* clean Si(001)-2×1, reaction H2O(g) → OH* + H* (dissociative adsorption; OH goes to the Si atom and H to the Ge atom) at the two atoms of one dimer (bare Si and bare Ge), 2.36 nm² cell: transition-state theory on r2SCAN+rVV10 (remark: this method missed its lab check on barriers) lg(k/s⁻¹), adsorbed state → TS, at 1000 °C 11.0
* Hf2Ni3Si4 [Cmce, no. 64], structure optimized with r2SCAN, axes chosen so that b > c > a: r2SCAN + SOC ballistic-limit conductance per cross-sectional area, current crossing the (001) plane 0.380 ×10¹⁵ S/m², ballistic-limit conductance per cross-sectional area, current crossing the (100) plane 0.448 ×10¹⁵ S/m², ballistic-limit conductance per cross-sectional area, current crossing the (010) plane 0.239 ×10¹⁵ S/m², ballistic-limit conductance per cross-sectional area, current crossing the (110) plane 0.436 ×10¹⁵ S/m², ballistic-limit conductance per cross-sectional area, current crossing the (101) plane 0.426 ×10¹⁵ S/m², ballistic-limit conductance per cross-sectional area, current crossing the (011) plane 0.361 ×10¹⁵ S/m²
* gas-phase reaction Co(O)H2⁻ → CoH2 + O⁻: ωB97M-V//ωB97X-D3(BJ) (remark: not checked against measurements; unsure, as CCSD(T) disagrees; the double hybrid and the other functionals disagree; a ground state's spin is unsure) dissociation energy (T = 0 K) 3.86 eV
* low-density a-InGaZnO4 (ρ = 5.53 g/cm³), O atom (bonded to 1 In and 2 Ga at 1.84 to 2.18 Å), sample 8, generated by quenching, no defect introduced: r2SCAN with semicore states (remark: such values missed their lab check; a learned potential made the glass) electric quadrupole coupling constant C_Q of the O-17 nucleus 6.14 MHz
* N vacancy near the interface of Si3N4 deposited on the polar faces of Al0.25Ga0.75N, amorphous Si3N4 on Al0.25Ga0.75N(000-1) (N face), interface no. 2, 2.3 Å from the interface into the Si3N4, site with 3 Si nearest neighbours: HSE06 (remark: one site in one model; the defect moves or rebonds away from this site; not converged with the cell's size; this method missed its lab check) Hubbard U of the defect level, U_eff, with q = -2 as the middle charge state -1.45 eV
* amorphous Si3N4, surface groups: 4.3 NH2/nm² + 4.3 NH/nm², reaction N-[C3H7Cl2Si]* + Hf(NMe2)4 → N-Hf(NMe2)3* + [C3H7Cl2Si]NMe2 (Hf(NMe2)4 = tetrakis(dimethylamido)hafnium) at a full inhibitor layer of trichloro(propyl)silane (bound by Si(nPr)Cl3 + H* → SiC3H7Cl2* + HCl; 2.6 per nm²), less one molecule per cell,, 1.16 nm² supercell, gas pressure 10 Pa: transition-state theory on rev-vdW-DF2//r2SCAN+rVV10 (remark: not checked against measurements; a higher saddle may lie on the way; from a constrained structure, not a true saddle; its edge-sharing tetrahedra may be unusually reactive; one patch of a glass that a learned potential made; the slab has a lower form; with estimated vibrations) log10(k/s⁻¹) from the adsorbed state at 250 °C -20.2
* gas-phase ion-pair formation e⁻ + SiMe2F → SiMe2⁺ + F⁻ + e⁻: CCSD(T)//ωB97X-D3(BJ) (remark: not checked against measurements) Eth (thermochemical, 0 K) 9.99 eV
* clean copper (111) surface, ordered monolayer of the thiol C12H26S (R-SH → RS* + ½ H2, R = dodecyl), molecules packed at 3.64 per nm², 1 to a cell: r2SCAN+rVV10 on rev-vdW-DF2 geometries (remark: this kind of calculation missed its lab check; without the metal adatoms that real thiolates bind; such changes were mostly too negative) ΔΦ -1.04 eV